Simulation summary

monoclinic GaAg3P2O8 (space group #12) by MACE-MPA-0 (machine-learned potential) -> wavenumber of the lowest-lying optical phonon at the Brillouin zone centre (negative if imaginary) -77.33 cm^-1
Sn5GeC4 (space group Imm2) by PET-MAD-S 1.6 (machine-learned potential) -> volume per atom 17.9 A^3/atom
Cu2AlBSe4 (space group I-4) by HSEsol (remark: without LO-TO splitting) -> highest phonon wavenumber at q = 0 (without LO–TO splitting) 583 cm^-1
rhombohedral Sn3SiGe4 (space group #160) by DFT-PBEsol -> theoretical band gap 0.00 eV
monoclinic Sn2Pb2Se2TeS (space group #8) by DFT-PBEsol -> volume per atom 27.8 A^3/atom
hexagonal sodium tin arsenide (NaSnAs) (space group #186) by r2SCAN+D3(BJ) -> formation energy from the elements -0.43 eV per atom
Ti (space group P6/mmm) by DFT-HSE06 (remark: doubtful: the average over energy may be far from the value at the Fermi level itself, and can even change the other way) -> density of states within about 0.2 eV of the Fermi energy 0.421 states/eV per atom
orthorhombic copper zinc silicon sulfide, at a pressure of 10 GPa by DFT-r2SCAN -> longest Cu bond length in the first coordination shell 2.225 Å, relative change in volume ΔV/V_0 -8.868 %